Calculated properties

At the r²SCAN+rVV10 level, non-crystalline silicon calcium oxynitride (Si0.56Ca0.44O0.932N0.419) (remark: a learned potential made the glass; this method failed its lab check; its conductivities tend to be low) shows an Allen–Feldman thermal conductivity κAF at T = 600 K of 1.06 W m⁻¹ K⁻¹.
According to r²SCAN+rVV10, ZrO₂-TiO₂ glass (45 mol% TiO₂, balance ZrO₂) (remark: a learned potential made the glass; this method failed its lab check; its conductivities tend to be low) has an Allen–Feldman thermal conductivity κAF at T = 100 K of 0.496 W m⁻¹ K⁻¹, an Allen–Feldman thermal conductivity κAF at T = 150 K of 0.724 W m⁻¹ K⁻¹, an Allen–Feldman thermal conductivity κAF at T = 200 K of 0.889 W m⁻¹ K⁻¹, an Allen–Feldman thermal conductivity κAF at T = 250 K of 1.01 W m⁻¹ K⁻¹, an Allen–Feldman thermal conductivity κAF at T = 400 K of 1.19 W m⁻¹ K⁻¹ and an Allen–Feldman thermal conductivity κAF at T = 500 K of 1.25 W m⁻¹ K⁻¹.
According to r²SCAN+rVV10, HfO₂-Nb₂O₅-La₂O₃-TiO₂ glass (molar ratio 60.8:13.9:12.7:12.7) (remark: a learned potential made the glass; this method failed its lab check; its conductivities tend to be low) has an Allen–Feldman thermal conductivity κAF at T = 100 K of 0.401 W m⁻¹ K⁻¹, an Allen–Feldman thermal conductivity κAF at T = 150 K of 0.550 W m⁻¹ K⁻¹, an Allen–Feldman thermal conductivity κAF at T = 200 K of 0.661 W m⁻¹ K⁻¹, an Allen–Feldman thermal conductivity κAF at T = 250 K of 0.742 W m⁻¹ K⁻¹, an Allen–Feldman thermal conductivity κAF at T = 400 K of 0.874 W m⁻¹ K⁻¹ and an Allen–Feldman thermal conductivity κAF at T = 500 K of 0.916 W m⁻¹ K⁻¹.
At the r²SCAN+rVV10 level, amorphous Ti38Zr34Ta28 oxide (remark: a learned potential made the glass; this method failed its lab check; its conductivities tend to be low) shows an Allen–Feldman thermal conductivity κAF at T = 600 K of 1.07 W m⁻¹ K⁻¹.
According to r²SCAN+rVV10, Al₂O₃-SiO₂-ZrO₂ glass (molar ratio 50.4:40.6:9) (remark: a learned potential made the glass; this method failed its lab check; its conductivities tend to be low) has an Allen–Feldman thermal conductivity κAF at T = 100 K of 0.475 W m⁻¹ K⁻¹, an Allen–Feldman thermal conductivity κAF at T = 150 K of 0.731 W m⁻¹ K⁻¹, an Allen–Feldman thermal conductivity κAF at T = 200 K of 0.926 W m⁻¹ K⁻¹, an Allen–Feldman thermal conductivity κAF at T = 250 K of 1.07 W m⁻¹ K⁻¹, an Allen–Feldman thermal conductivity κAF at T = 400 K of 1.32 W m⁻¹ K⁻¹ and an Allen–Feldman thermal conductivity κAF at T = 500 K of 1.40 W m⁻¹ K⁻¹.
According to r²SCAN+rVV10, SiO₂-Na₂O-CaO glass (molar ratio 87.2:6.4:6.4) (remark: a learned potential made the glass; this method failed its lab check; its conductivities tend to be low) has an Allen–Feldman thermal conductivity κAF at T = 100 K of 0.439 W m⁻¹ K⁻¹, an Allen–Feldman thermal conductivity κAF at T = 150 K of 0.604 W m⁻¹ K⁻¹, an Allen–Feldman thermal conductivity κAF at T = 200 K of 0.718 W m⁻¹ K⁻¹, an Allen–Feldman thermal conductivity κAF at T = 250 K of 0.802 W m⁻¹ K⁻¹, an Allen–Feldman thermal conductivity κAF at T = 400 K of 0.951 W m⁻¹ K⁻¹ and an Allen–Feldman thermal conductivity κAF at T = 500 K of 1.01 W m⁻¹ K⁻¹.
At the r²SCAN+rVV10 level, amorphous In80Al13Zn7 oxide (remark: a learned potential made the glass; this method failed its lab check; its conductivities tend to be low) shows an Allen–Feldman thermal conductivity κAF at T = 100 K of 0.443 W m⁻¹ K⁻¹, an Allen–Feldman thermal conductivity κAF at T = 150 K of 0.585 W m⁻¹ K⁻¹, an Allen–Feldman thermal conductivity κAF at T = 200 K of 0.684 W m⁻¹ K⁻¹, an Allen–Feldman thermal conductivity κAF at T = 250 K of 0.751 W m⁻¹ K⁻¹, an Allen–Feldman thermal conductivity κAF at T = 400 K of 0.853 W m⁻¹ K⁻¹ and an Allen–Feldman thermal conductivity κAF at T = 500 K of 0.882 W m⁻¹ K⁻¹.
According to r²SCAN+rVV10, TiO₂-Lu₂O₃-ZrO₂ glass (molar ratio 60:25:15) (remark: a learned potential made the glass; this method failed its lab check; its conductivities tend to be low) has an Allen–Feldman thermal conductivity κAF at T = 100 K of 0.391 W m⁻¹ K⁻¹, an Allen–Feldman thermal conductivity κAF at T = 150 K of 0.562 W m⁻¹ K⁻¹, an Allen–Feldman thermal conductivity κAF at T = 200 K of 0.692 W m⁻¹ K⁻¹, an Allen–Feldman thermal conductivity κAF at T = 250 K of 0.788 W m⁻¹ K⁻¹, an Allen–Feldman thermal conductivity κAF at T = 400 K of 0.943 W m⁻¹ K⁻¹ and an Allen–Feldman thermal conductivity κAF at T = 500 K of 0.991 W m⁻¹ K⁻¹.
According to r²SCAN+rVV10, ZnO-Ga₂O₃ glass (molar ratio 75:25) (remark: a learned potential made the glass; this method failed its lab check; its conductivities tend to be low) has an Allen–Feldman thermal conductivity κAF at T = 600 K of 0.861 W m⁻¹ K⁻¹.
According to r²SCAN+rVV10, SiO₂-La₂O₃-MgO glass (molar ratio 59.4:14.3:26.3) (remark: a learned potential made the glass; this method failed its lab check; its conductivities tend to be low) has an Allen–Feldman thermal conductivity κAF at T = 600 K of 0.865 W m⁻¹ K⁻¹.
According to r²SCAN+rVV10, amorphous Ta43Zr43Y14 oxide (remark: a learned potential made the glass; this method failed its lab check; its conductivities tend to be low) has an Allen–Feldman thermal conductivity κAF at T = 100 K of 0.411 W m⁻¹ K⁻¹, an Allen–Feldman thermal conductivity κAF at T = 150 K of 0.567 W m⁻¹ K⁻¹, an Allen–Feldman thermal conductivity κAF at T = 200 K of 0.682 W m⁻¹ K⁻¹, an Allen–Feldman thermal conductivity κAF at T = 250 K of 0.765 W m⁻¹ K⁻¹, an Allen–Feldman thermal conductivity κAF at T = 400 K of 0.900 W m⁻¹ K⁻¹ and an Allen–Feldman thermal conductivity κAF at T = 500 K of 0.943 W m⁻¹ K⁻¹.
At the r²SCAN+rVV10 level, Bi₂O₃-Nb₂O₅ glass (molar ratio 59:41) (remark: a learned potential made the glass; this method failed its lab check; its conductivities tend to be low) shows an Allen–Feldman thermal conductivity κAF at T = 100 K of 0.303 W m⁻¹ K⁻¹, an Allen–Feldman thermal conductivity κAF at T = 150 K of 0.406 W m⁻¹ K⁻¹, an Allen–Feldman thermal conductivity κAF at T = 200 K of 0.482 W m⁻¹ K⁻¹, an Allen–Feldman thermal conductivity κAF at T = 250 K of 0.537 W m⁻¹ K⁻¹, an Allen–Feldman thermal conductivity κAF at T = 400 K of 0.625 W m⁻¹ K⁻¹ and an Allen–Feldman thermal conductivity κAF at T = 500 K of 0.653 W m⁻¹ K⁻¹.
At the r²SCAN+rVV10 level, amorphous Si65La18Ti11Zr6 oxide (remark: a learned potential made the glass; this method failed its lab check; its conductivities tend to be low) shows an Allen–Feldman thermal conductivity κAF at T = 600 K of 0.841 W m⁻¹ K⁻¹.
At the r²SCAN+rVV10 level, amorphous Ge32Si29Te39 (remark: a learned potential made the glass; this method failed its lab check; its conductivities tend to be low) shows an Allen–Feldman thermal conductivity κAF at T = 100 K of 0.149 W m⁻¹ K⁻¹, an Allen–Feldman thermal conductivity κAF at T = 150 K of 0.160 W m⁻¹ K⁻¹, an Allen–Feldman thermal conductivity κAF at T = 200 K of 0.165 W m⁻¹ K⁻¹, an Allen–Feldman thermal conductivity κAF at T = 250 K of 0.167 W m⁻¹ K⁻¹, an Allen–Feldman thermal conductivity κAF at T = 400 K of 0.170 W m⁻¹ K⁻¹ and an Allen–Feldman thermal conductivity κAF at T = 500 K of 0.171 W m⁻¹ K⁻¹.
At the r²SCAN+rVV10 level, ZnO-In₂O₃ glass (25.8 mol% In₂O₃, balance ZnO) (remark: a learned potential made the glass; this method failed its lab check; its conductivities tend to be low) shows an Allen–Feldman thermal conductivity κAF at T = 600 K of 0.856 W m⁻¹ K⁻¹.
At the r²SCAN+rVV10 level, Ga₂O₃-In₂O₃-ZnO glass (23.4 mol% In₂O₃ and 13.1 mol% ZnO, balance Ga₂O₃) (remark: a learned potential made the glass; this method failed its lab check; its conductivities tend to be low) shows an Allen–Feldman thermal conductivity κAF at T = 100 K of 0.455 W m⁻¹ K⁻¹, an Allen–Feldman thermal conductivity κAF at T = 150 K of 0.596 W m⁻¹ K⁻¹, an Allen–Feldman thermal conductivity κAF at T = 200 K of 0.689 W m⁻¹ K⁻¹, an Allen–Feldman thermal conductivity κAF at T = 250 K of 0.754 W m⁻¹ K⁻¹, an Allen–Feldman thermal conductivity κAF at T = 400 K of 0.855 W m⁻¹ K⁻¹ and an Allen–Feldman thermal conductivity κAF at T = 500 K of 0.886 W m⁻¹ K⁻¹.
At the r²SCAN+rVV10 level, amorphous Ge29Se46S25 (remark: a learned potential made the glass; this method failed its lab check; its conductivities tend to be low) shows an Allen–Feldman thermal conductivity κAF at T = 100 K of 0.126 W m⁻¹ K⁻¹, an Allen–Feldman thermal conductivity κAF at T = 150 K of 0.135 W m⁻¹ K⁻¹, an Allen–Feldman thermal conductivity κAF at T = 200 K of 0.140 W m⁻¹ K⁻¹, an Allen–Feldman thermal conductivity κAF at T = 250 K of 0.142 W m⁻¹ K⁻¹, an Allen–Feldman thermal conductivity κAF at T = 400 K of 0.145 W m⁻¹ K⁻¹ and an Allen–Feldman thermal conductivity κAF at T = 500 K of 0.146 W m⁻¹ K⁻¹.
According to r²SCAN+rVV10, TiO₂-Nb₂O₅-SiO₂ glass (molar ratio 63.4:24.2:12.4) (remark: a learned potential made the glass; this method failed its lab check; its conductivities tend to be low) has an Allen–Feldman thermal conductivity κAF at T = 100 K of 0.457 W m⁻¹ K⁻¹, an Allen–Feldman thermal conductivity κAF at T = 150 K of 0.640 W m⁻¹ K⁻¹, an Allen–Feldman thermal conductivity κAF at T = 200 K of 0.772 W m⁻¹ K⁻¹, an Allen–Feldman thermal conductivity κAF at T = 250 K of 0.869 W m⁻¹ K⁻¹, an Allen–Feldman thermal conductivity κAF at T = 400 K of 1.03 W m⁻¹ K⁻¹ and an Allen–Feldman thermal conductivity κAF at T = 500 K of 1.09 W m⁻¹ K⁻¹.
According to r²SCAN+rVV10, Ta₂O₅-Nb₂O₅ glass (41 mol% Nb₂O₅, balance Ta₂O₅) (remark: a learned potential made the glass; this method failed its lab check; its conductivities tend to be low) has an Allen–Feldman thermal conductivity κAF at T = 600 K of 0.800 W m⁻¹ K⁻¹.
According to r²SCAN+rVV10, amorphous Si59Al41 oxide (remark: a learned potential made the glass; this method failed its lab check; its conductivities tend to be low) has an Allen–Feldman thermal conductivity κAF at T = 600 K of 1.13 W m⁻¹ K⁻¹.
According to r²SCAN+rVV10, Hf₀.₆₇Al₀.₃₃O₁.₄₇N₀.₂₄ glass (remark: a learned potential made the glass; this method failed its lab check; its conductivities tend to be low) has an Allen–Feldman thermal conductivity κAF at T = 100 K of 0.370 W m⁻¹ K⁻¹, an Allen–Feldman thermal conductivity κAF at T = 150 K of 0.528 W m⁻¹ K⁻¹, an Allen–Feldman thermal conductivity κAF at T = 200 K of 0.655 W m⁻¹ K⁻¹, an Allen–Feldman thermal conductivity κAF at T = 250 K of 0.752 W m⁻¹ K⁻¹, an Allen–Feldman thermal conductivity κAF at T = 400 K of 0.915 W m⁻¹ K⁻¹ and an Allen–Feldman thermal conductivity κAF at T = 500 K of 0.967 W m⁻¹ K⁻¹.
At the r²SCAN+rVV10 level, C₈N₂₆Si₆₆ glass (2.588 g/cm3) (remark: a learned potential made the glass; this method failed its lab check; its conductivities tend to be low) shows an Allen–Feldman thermal conductivity κAF at T = 100 K of 0.442 W m⁻¹ K⁻¹, an Allen–Feldman thermal conductivity κAF at T = 150 K of 0.636 W m⁻¹ K⁻¹, an Allen–Feldman thermal conductivity κAF at T = 200 K of 0.761 W m⁻¹ K⁻¹, an Allen–Feldman thermal conductivity κAF at T = 250 K of 0.841 W m⁻¹ K⁻¹, an Allen–Feldman thermal conductivity κAF at T = 400 K of 0.956 W m⁻¹ K⁻¹ and an Allen–Feldman thermal conductivity κAF at T = 500 K of 0.989 W m⁻¹ K⁻¹.
At the r²SCAN+rVV10 level, Bi₂O₃-Al₂O₃-WO₃-TeO₂ glass (molar ratio 27.9:15:14.3:42.9) (remark: a learned potential made the glass; this method failed its lab check; its conductivities tend to be low) shows an Allen–Feldman thermal conductivity κAF at T = 100 K of 0.269 W m⁻¹ K⁻¹, an Allen–Feldman thermal conductivity κAF at T = 150 K of 0.348 W m⁻¹ K⁻¹, an Allen–Feldman thermal conductivity κAF at T = 200 K of 0.402 W m⁻¹ K⁻¹, an Allen–Feldman thermal conductivity κAF at T = 250 K of 0.442 W m⁻¹ K⁻¹, an Allen–Feldman thermal conductivity κAF at T = 400 K of 0.506 W m⁻¹ K⁻¹ and an Allen–Feldman thermal conductivity κAF at T = 500 K of 0.526 W m⁻¹ K⁻¹.
At the r²SCAN+rVV10 level, As₅₀Te₃₃Sb₁₇ glass (remark: a learned potential made the glass; this method failed its lab check; its conductivities tend to be low) shows an Allen–Feldman thermal conductivity κAF at T = 100 K of 0.139 W m⁻¹ K⁻¹, an Allen–Feldman thermal conductivity κAF at T = 150 K of 0.145 W m⁻¹ K⁻¹, an Allen–Feldman thermal conductivity κAF at T = 200 K of 0.147 W m⁻¹ K⁻¹, an Allen–Feldman thermal conductivity κAF at T = 250 K of 0.148 W m⁻¹ K⁻¹, an Allen–Feldman thermal conductivity κAF at T = 400 K of 0.150 W m⁻¹ K⁻¹ and an Allen–Feldman thermal conductivity κAF at T = 500 K of 0.150 W m⁻¹ K⁻¹.